First-principles data

1. CdB2PbO6 (space group R-3, no. 148), -1.2% (10-10) biaxial strain: r²SCAN energy relative to the unstrained cell 2.049 meV/atom, mean in-plane stress, positive in tension -2.439 GPa
2. BaRh3B2 (space group P6/mmm, no. 191), +2% (0001) biaxial strain: SevenNet-0 (machine-learned potential) energy relative to the unstrained cell 7.153 meV/atom, mean in-plane stress, positive in tension 3.908 GPa
3. ordered Al0.75Ga0.25P0.5As0.5 (space group Amm2, no. 38), uniaxially strained by +0.8% along [100]: r2SCAN-L energy relative to the unstrained cell 1.663 meV/atom, uniaxial stress, positive in tension 0.875 GPa
4. AlB4N5 (space group I-4, no. 82), +1.5% (001) biaxial strain: TM energy relative to the unstrained cell 5.764 meV/atom, mean in-plane stress, positive in tension 9.427 GPa
5. H2HgNCl (space group Pmma, no. 51), uniaxially strained by -0.5% along [010]: SCAN+rVV10 energy relative to the unstrained cell 0.046 meV/atom, uniaxial stress, positive in tension -0.109 GPa
6. Y2Sc3In2N7 (space group R3m, no. 160), -1.5% (0001) biaxial strain: PET-OMat-S (machine-learned potential) energy relative to the unstrained cell 7.223 meV/atom, mean in-plane stress, positive in tension -6.151 GPa
7. InGa2Al3As6 (space group P3m1, no. 156), +3% (0001) biaxial strain: GFN1-xTB (tight binding) energy relative to the unstrained cell 14.32 meV/atom, mean in-plane stress, positive in tension 3.228 GPa
8. TiIrRhPt (space group Pmmm, no. 47), uniaxially strained by +3% along [100]: PET-OMAD-S (machine-learned potential) energy relative to the unstrained cell 11.78 meV/atom, uniaxial stress, positive in tension 8.743 GPa
9. wurtzite gallium phosphide, -1.5% (10-10) biaxial strain: LDA energy relative to the unstrained cell 5.606 meV/atom, mean in-plane stress, positive in tension -3.093 GPa
10. Mg5ZnS2Te4 (space group P3m1, no. 156), +1.2% (0001) biaxial strain: r²SCAN energy relative to the unstrained cell 2.135 meV/atom, mean in-plane stress, positive in tension 0.968 GPa
11. NaLiRaSnSe4 (space group I-4, no. 82), uniaxially strained by +1.2% along [001]: PBEsol energy relative to the unstrained cell 0.385 meV/atom, uniaxial stress, positive in tension 0.357 GPa
12. rock-salt calcium oxide, sheared by +3.6% between the [110] and [001] axes: LDA energy relative to the unstrained cell 4.370 meV/atom, shear stress 2.942 GPa